Calculated properties

triclinic Y4Al3GaO12 (P-1, No. 2) by MACE-MPA-0+D3(BJ) (machine-learned potential) -> shear sound speed (polycrystalline) 4.428 km/s, θD from elastic constants 669.3 K
monoclinic Bi3InS6 (Cm, No. 8), Sb_{Bi} (site 3 of 3), 1 of 9 replaced by r2SCAN+rVV10 -> unit cell dimension a 6.843 Å, b lattice parameter 3.951 Å, cell parameter along the c axis 18.68 Å, mean dopant-site bond length (CN = 6) 2.804 Å, volumetric strain based on volume per atom -0.441 %